silicon substituted for carbon near the interface of SiO2 with the (1-100) face of 4H-SiC, a-SiO2 side, 0.2 Å from interface 1, local coordination 1 O + 3 Si by HISS (remark: one site in one model; shallow levels aren't counted; includes a wider rearrangement of the stack) -> stable charge with the Fermi level at the VBM of 4H-SiC 2 e, stable charge with the Fermi level at the CBM of 4H-SiC 0.00 e
surface decomposition of SiHF3* to SiHF2* + F* on the Si termination of tetragonal-phase WSi2(112) by r2SCAN+rVV10//rev-vdW-DF2 (remark: not checked against measurements) -> reaction energy (each species adsorbed separately) -0.99 eV
am-SiO2 with a surface OH concentration of 4.1 per nm², surface Si atom (bonded to 4 O, and to N of the adsorbate; 1.4 Å below the adsorbate-free surface's top heavy atom) beside intact adsorbed Zr(NMe2)4, areal coverage of 0.69 per square nanometer by r2SCAN on r2SCAN+rVV10 geometries (remark: one small patch, and a learned potential made the glass; the surface is metastable, as it has a lower form; at best metastable, as a reacted form is lower) -> Bader charge of Si (ground state) 3.20 e, Bader charge of Si (with the core hole, counting its charge) 3.26 e
Ge(100)-(2×1), with one OH and one H on each dimer, and every OH on the same side of the row, band of the O-H stretch of OH bonded to Ge (2 modes per cell) at the reacting site after the step O-H* + MoO2Cl2 → O-MoO2Cl* + HCl, 1.3 nm² cell by PBEsol (remark: the product may have lower forms) -> harmonic wavenumber (intensity-weighted mean) 3656 cm-1
gaseous HOBr, name: hypobromous acid by ωB97M-V without VV10//ωB97X-D3(BJ) (remark: not checked against measurements) -> mean static electronic polarizability 4.32 Å³
gaseous Mo(NtBu)2(StBu)2 by PBE0-D3(BJ) -> dipole moment 1.69 D, HOMO energy -6.13 eV, calculated HOMO-LUMO gap 4.66 eV, zero-point energy 1315.7 kJ/mol, standard entropy at 298 K 770 J/(mol K), harmonic wavenumber of the strongest infrared band 1267 cm-1
reaction MoH2(EtCp)2(g) + 4 CH3CH2OH(g) → Mo(s) + 4 CH3CHO(g) + 7 C2H4(g) by CCSD(T) with measured sublimation enthalpies -> reaction enthalpy at 298 K 5.08 eV
polar orthorhombic (Pca21) ZrO2 with Sr on 6.25% of the cation sites and compensating vacancies on 3.12% of the O sites, with the dopants filling adjacent cation planes in turn, normal to the polar phase's b axis, stress-free, Zr30Sr2O62 cell by HSE06 (remark: not checked against measurements) -> lattice constant a 5.294 Å, lattice constant b 5.067 Å, lattice constant c 5.131 Å
gaseous WI2, name: tungsten diiodide by ωB97M-V without VV10//ωB97X-D3(BJ) (remark: not checked against measurements) -> mean static electronic polarizability 17.7 Å³
Ni2Al3 (P-3m1), vacant Al site by RPBE + transition-state theory with r2SCAN vibrations (remark: the same calculation in r2SCAN missed its lab check on diffusion in compounds) -> log10 of the defect's own diffusion coefficient in cm²/s at 300 °C (along c) -9.5
IrCl(CO)⁻ + CO⁺ ion-pair channel of gas-phase IrCl(CO)2 under electron impact by B2GP-PLYP-D3(BJ)//ωB97X-D3(BJ) (remark: not checked against measurements) -> thermochemical threshold energy at 0 K 13.38 eV
a free-standing (011) film of 8 cation layers cut from monoclinic (P21/c) HfO2, with 3 H2O taken up on each face per 37 Å² cell by r2SCAN+rVV10 (remark: not checked against measurements) -> spacing between cation layers 1 and 2 (counted from the surface, mean of both faces) 1.590 Å, spacing between cation layers 2 and 3 (counted from the surface, mean of both faces) 2.108 Å, spacing between cation layers 3 and 4 (counted from the surface, mean of both faces) 1.564 Å, spacing between cation layers 4 and 5 (counted from the surface, mean of both faces) 2.126 Å
fluorine-terminated rutile SnO2(110) at 9.3 F nm⁻², reaction SnCl3* + F* → Sn vacancy + SnFCl3(g) at a top Sn atom (originally bonded to 5 O and 1 F), 1.29 nm² slab cell by r2SCAN+rVV10 (remark: not checked against measurements; a state may be metastable; sensitive to the slab's thickness) -> desorption energy of the etch product 2.58 eV
an adlayer of HCOO on Pt(111), 1.29 nm² cell by rev-vdW-DF2 -> mean formation energy per adsorbate (0.8 per nm², against H2O(g), CH4(g) and H2(g)) 1.70 eV, mean formation energy per adsorbate (2.3 per nm², against H2O(g), CH4(g) and H2(g)) 1.67 eV, mean formation energy per adsorbate (3.9 per nm², against H2O(g), CH4(g) and H2(g)) 1.67 eV, mean formation energy per adsorbate (4.7 per nm², against H2O(g), CH4(g) and H2(g)) 1.67 eV, mean formation energy per adsorbate (6.2 per nm², against H2O(g), CH4(g) and H2(g)) 1.68 eV, mean formation energy per adsorbate (7.0 per nm², against H2O(g), CH4(g) and H2(g)) 1.68 eV
Hf0.5Zr0.5O2 (polar orthorhombic, Pca2_1) co-doped with Al on 6.25% and Sc on 6.25% of cation sites, with charge-compensating vacancies on 3.12% of the O sublattice, fully relaxed, one Hf14Zr14Al2Sc2O62 special quasirandom structure (SQS), single-domain, x_1 along the long axis and x_3 along P, with P referenced to fluorite by r²SCAN (remark: not checked against measurements; a more distorted form of the stress-free polar phase is lower; uncertain, as one strain is very soft) -> piezoelectric constant d33 -3.1 pm/V, piezoelectric constant d31 -4.5 pm/V, piezoelectric constant d32 -4.2 pm/V, piezoelectric constant d15 -6.8 pm/V, piezoelectric constant d24 17.3 pm/V
fluorinated β-Ga2O3(010) with 11.6 F/nm², reaction Ga* + 3 F* + 2 H2(g) → Ga vacancy + GaH2F(g) + 2 HF(g) at a top Ga atom (originally bonded to 3 F and 2 O), 1.37 nm² slab cell by ωB97M-V//r2SCAN+rVV10 (remark: r2SCAN+rVV10 missed its lab check on which materials etch; the surface is metastable, as it has a lower form) -> overall reaction energy per atom removed 5.75 eV